DFT results

CH3NH2* dissociation to CH2NH2* + H* on the RuAl(110) surface exposing both Al and Ru; RPBE//rev-vdW-DF2; energy barrier for the surface reaction from the adsorbed initial state: 0.89 eV; apparent activation energy relative to the gas-phase reactant: 0.27 eV
pristine (101) face of TiO2 in the anatase structure, ordered monolayer of the phosphonic acid C7H9O3P (R-PO(OH)2 → RPO3H* + H*, R = benzyl, H* on a surface anion), 5.17 molecules/nm², 2 per cell; r²SCAN+rVV10 on rev-vdW-DF2 geometries (remark: this kind of calculation missed its lab check; such changes were mostly too negative; protons moved, so the layer isn't quite the equation's product); vacuum level shift ΔE_vac on coating, excluding band bending: -1.20 eV
Ba4Ti3O10 (Ruddlesden-Popper), biaxially strained (001) film (+2%), Fmm2 phase, ideal Ruddlesden-Popper axes with a ≤ b; r²SCAN+rVV10 (remark: not checked against measurements); lattice constant a: 4.095 Å; unit-cell edge length b: 4.095 Å; unit-cell dimension c: 28.712 Å; volume per formula unit: 240.76 Å3; mean octahedron–anion–octahedron bond angle: 171.9 degrees
gaseous SeCl(OtBu), name: (tert-butoxo)chloroselenium; ωB97X-D3(BJ); zero-point energy: 3.488 eV
gas-phase dissociative ionization e⁻ + Ti(NH2)(NMe2)2 → Ti(NH2)(NMe2) + NMe2⁺ (rearranged) + 2 e⁻; r²SCAN-D4//ωB97X-D3(BJ) (remark: not checked against measurements; a structure keeps a stray imaginary mode); thermodynamic energy threshold E_thr at 0 K: 9.43 eV
TiN (space group Fm-3m), Sb migration by the vacancy mechanism, on N's site, paired with a vacancy of N; RPBE on r²SCAN geometries (remark: not checked against measurements; activation energies built on it missed their lab check); migration barrier in all three dimensions: 2.74 eV; highest saddle-point energy for solute jumps, relative to the most stable solute–vacancy pair: 2.02 eV
Zn_6 cluster supported on a MoS2 monolayer, no chemical reaction with the support; RPA@PBEsol//r²SCAN+rVV10 (remark: a larger cell may hold a lower, longer shape; not checked against measurements; its convergence wasn't tested); E(heaped or upright) − E(flat-lying): 0.26 eV
Si0.5Ge0.5(100), with OH on each dimer's Si and H on its Ge, on alternate sides of the row, Al atom (in C5H13AlO; bonded to 2 C and O, and to O of the surface) of reacted AlMe2(OiPr) (turned into C5H14AlO2 (with OH from the slab, on Si)), coverage 0.82 per nm²; HSE06 ΔSCF on r²SCAN+rVV10 geometries (remark: its lab check passed, but had no case like this; one random arrangement of the alloy; its calibration, in a metal, may not carry over; other products may be lower); Al 2p3/2 binding energy (referenced to the vacuum level of the adsorbate-free surface, calibrated to one measured line): 77.59 eV
amorphous gallium-zinc oxide (1:2 Ga:Zn), Zn atom (bonded to 4 O; 3.81 Å from the defect) at interstitial H (charge -1; as H on metal; nearest metals Zn at 1.6 Å, Zn at 1.7 Å, Zn at 2.0 Å, Zn at 2.7 Å and Zn at 3.4 Å); r2SCAN (remark: not checked against measurements; a learned potential made the glass; usually not the lowest form at this charge; without the cell's charged background, about 0.2 eV higher per unit of positive charge; with the core hole its sign may differ); initial-state chemical shift of the Zn 1s binding energy from its mean in the defect-free film: 0.12 eV; initial-state zinc 1s core-electron binding energy minus that of the same atom without the defect: -0.18 eV
the reaction Al(CH2CHCH2)(N(CH3)2)* → Al(CH2CHCH2)* + N(CH3)2* on Al-terminated Ni2Al3(10-11); harmonic transition-state theory on optB88-vdW//rev-vdW-DF2 (remark: the same calculation in rev-vdW-DF2 missed its lab check on barriers); log10 of the forward rate coefficient in s⁻¹ at 200 °C: 4.6; log10 of the forward rate coefficient in s⁻¹ at 300 °C: 6.1; log10 of the forward rate coefficient in s⁻¹ at 400 °C: 7.2; log10 of the reverse reaction rate per site in s⁻¹ at unit coverages and 300 °C: 8.0
cubic Y2O3 (space group Ia-3), vanadium incorporated on the yttrium sublattice, energetically preferred configuration in each charge state; HSE06 (remark: the supercell may bias an open shell's anisotropy; not checked against measurements); min eig(P_ij), elastic dipole tensor, q = +1, E_F − E_VBM = 0 (positive for expansion): -14.5 eV; elastic dipole P_mid (intermediate eigenvalue, positive for outward expansion of the crystal), charge +1, E_F = VBM: -12.9 eV; largest elastic dipole eigenvalue at charge +1, Fermi energy at the valence-band maximum (positive if the lattice expands): -12.6 eV
YF3 (010), reaction Y* + 3 F* + 2 HCOOH(g) → Y vacancy + YF(HCOO)2(g) + 2 HF(g) at a top Y atom (originally bonded to 8 F), in-plane supercell area: 1.66 nm2; ωB97M-V//r²SCAN+rVV10 (remark: r2SCAN+rVV10 missed its lab check on which materials etch); overall reaction energy, normalised to the number of atoms removed: 6.03 eV
Si, nickel in an interstitial position neighboring boron at a substitutional site, charge 0, spin 1/2, about Cs symmetry, nucleus: Si with 4 Si at 2.36 to 2.38 Å, 2.93 Å from the atom with the most spin, mean of 2 alike; HSE06 (remark: the isotropic part lacks core polarization); ²⁹Si isotropic hf coupling (A_xx + A_yy + A_zz)/3: -5.73 MHz; anisotropic ²⁹Si hyperfine constant b (A∥ = a + 2b): -1.42 MHz
GeSe2 with an amorphous structure, one CH4 molecule; r²SCAN+rVV10 (remark: not checked against measurements; a learned potential made the glass; in some cells counted from a lower form of the glass); median lowest-site insertion energy E_ins (5 cells, free-gas reference, negative = bound): -0.24 eV; solution energy E_sol including ZPE at the lowest-energy site (vs. the free gas, negative = bound, median of 5 cells): -0.20 eV
β-Ga2O3 (space group C2/m), nitrogen incorporated on the oxygen sublattice neighboring lithium incorporated on the gallium sublattice, charge +1, spin 1, on the Ga site with 4 O at a mean 1.84 Å and the O site with 3 Ga at a mean 1.91 Å, about C1 symmetry, nucleus: Li with 3 O at 1.76 to 1.92 Å and 1 N at 2.36 Å, part of the defect, 2.36 Å from the atom with the most spin; HSE06; ⁷Li principal hyperfine coupling constant of smallest magnitude: -0.18 MHz; intermediate-magnitude principal value of the ⁷Li hyperfine tensor: -1.05 MHz; ⁷Li A-tensor eigenvalue with the largest absolute value: 5.44 MHz
Y/Cl co-substituted polar orthorhombic ZrO2, Y at 6.25% of the cation sublattice and Cl at 3.12% of the anion sublattice, unstressed, disorder represented by a single Zr30Y2O62Cl2 quasirandom cell; r2SCAN; ⟨ε^S⟩, static relative permittivity: 27.0; κ along the long axis a (static, fixed strain): 22.9; clamped static relative permittivity along b: 28.5; static dielectric constant along the polar c axis at fixed strain: 29.4